DFT results

Crystal  Space group  System  Theory  Remark  Result
cubic NaIn3  Pm-3m, cubic  -  PBEsol  doubtful  mean Fermi velocity 10.06 10⁵ m/s
Nb3Ge  Pm-3m  -  PBE  doubtful  mean Fermi velocity 3.351 10⁵ m/s
rhombohedral PdAu  R-3m, rhombohedral  +2.4% [1-100] uniaxial strain  rev-vdW-DF2  -  mean Fermi velocity 4.822 10⁵ m/s; energy relative to the unstrained cell 3.140 meV/atom; uniaxial stress, positive in tension 2.549 GPa
rhombohedral Sc2TeSe  R-3m, rhombohedral  -  PBE  doubtful  mean Fermi velocity 3.433 10⁵ m/s
orthorhombic HfTiGe2  Cmmm, orthorhombic  -  LDA  doubtful  mean Fermi velocity 3.935 10⁵ m/s
monoclinic MoAg  P21/m, monoclinic  -  PBE  doubtful  mean Fermi velocity 4.723 10⁵ m/s
cubic TiCo2Hg  Fm-3m, cubic  cell parameters taken from TiCo2Sn  PBE  -  mean Fermi velocity 2.712 10⁵ m/s; largest spin moment on one atom 0.000 μB
cubic elemental antimony  Pm-3m, cubic  -  MS2  -  mean Fermi velocity 15.59 10⁵ m/s
orthorhombic FeCoPtNi  Pmmm, orthorhombic  -  rSCAN  doubtful  mean Fermi velocity 4.526 10⁵ m/s
CaCuOS  Pmmm  -  PBEsol  -  mean Fermi velocity 6.113 10⁵ m/s
tetragonal CdCu2  I4/mmm, tetragonal  -  PBEsol  doubtful  mean Fermi velocity 11.17 10⁵ m/s
trigonal In2NAs  P3m1, trigonal  -  PBE+D3  doubtful  mean Fermi velocity 3.736 10⁵ m/s
hexagonal yttrium dicarbide  P6/mmm, hexagonal  cell parameters taken from YB2  PBE  doubtful  mean Fermi velocity 6.578 10⁵ m/s
trigonal WMoN2  P3m1, trigonal  (10-10) biaxial strain, ε = +1.5%  r2SCAN  doubtful: the k-mesh, or the interpolation on it, may be too coarse  mean Fermi velocity 3.630 10⁵ m/s
ZnPbS2  P4mm  -  LDA  -  mean Fermi velocity 4.779 10⁵ m/s
hexagonal hafnium mononitride  P63/mmc, hexagonal  -  PBE  doubtful  mean Fermi velocity 4.778 10⁵ m/s